Calculated properties

## low-density amorphous structure of InGaZnO₄ at 5.53 grams per cubic centimetre, O atom (bonded to 1 In and 2 Ga; 2.75 Å from the defect) at interstitial H (charge -1; as H on metal; nearest metals Ga at 1.5 Å, Ga at 2.5 Å, Zn at 2.8 Å, Ga at 3.3 Å and Ga at 3.4 Å)
LAK on r2SCAN geometries results
remark: such values missed their lab check; a learned potential made the glass; usually not the lowest form at this charge; includes a lasting rearrangement of the glass
¹⁷O C_Q: 5.58 MHz

## non-crystalline In–Ga–Zn oxide with [In]:[Ga]:[Zn] = 2:1:2, O atom (bonded to 1 In, 1 Ga and 2 Zn; 2.77 Å from the defect) at an O vacancy holding one H (charge +1; as H on metal; the missing O was bonded to 1 In, 1 Ga and 1 Zn; nearest metals Ga at 1.6 Å, Zn at 2.0 Å, In at 2.4 Å, Zn at 3.5 Å and Zn at 3.7 Å)
LAK on r2SCAN geometries results
remark: such values missed their lab check; a learned potential made the glass
¹⁷O C_Q: 1.81 MHz

## non-crystalline In–Ga–Zn oxide with [In]:[Ga]:[Zn] = 5:1:6, O atom (bonded to 1 In and 3 Zn at 1.96 to 2.18 Å), quenched sample no. 4, free of defects
r2SCAN with semicore states results
remark: such values missed their lab check; a learned potential made the glass
¹⁷O C_Q: -1.62 MHz

## non-crystalline In–Ga–Zn oxide with [In]:[Ga]:[Zn] = 1:3:6, O atom (bonded to 3 Ga at 1.87 to 1.91 Å), quenched sample no. 3, free of defects
r2SCAN with semicore states results
remark: such values missed their lab check; a learned potential made the glass
¹⁷O C_Q: 5.65 MHz

## amorphous-phase In₂O₃, O atom (bonded to 3 In at 2.06 to 2.23 Å), quenched sample no. 4, free of defects
LAK on r2SCAN geometries results
remark: such values missed their lab check; a learned potential made the glass
¹⁷O C_Q: 5.09 MHz